We ran PBEsol on NaBaBi(10-10) surface (P-62m, #189) (14.8 Å thin film) and found that its surface energy is 0.6 J/m2. When HfZrN2(11-20) surface (P-6m2, #187) (9.4 Å thin film) is calculated with PBE (remark: doubtful: it includes the strain energy of another functional's geometry), the surface energy is 2.5 J/m2. When Al2O3 (phase not stated) is measured, the mean surface energy is 0.905 J/m² (face). When θ-Al2O3(100) surface (C2/m, #12) (5.7 Å thin film) is calculated with PBEsol, the surface energy is 0.7 J/m2. When YSc2N3(10-10) surface (P-3m1, #164) (8.4 Å thin film) is calculated with LDA, the surface energy is 3.4 J/m2. When the (010) surface of Nb2As3P (Cm) (8.3 Å film) is calculated with optB86b-vdW (remark: doubtful: it includes the strain energy of another functional's geometry), the surface energy is 1.9 J/m2. We ran PET-OMat-S (machine-learned potential) on HfSnO4(010) surface (Cmmm, #65) (10.2 Å thin film) and found that its surface energy is 1.2 J/m2. When the (100) surface of PtNiGe2 (Pmn21) (7.2 Å film) is calculated with r2SCAN, the surface energy is 1.4 J/m2. We ran PET-OMat-S (machine-learned potential) on Co2Al5(100) surface (C2/m, #12) (11.1 Å thin film) and found that its surface energy is 1.4 J/m2.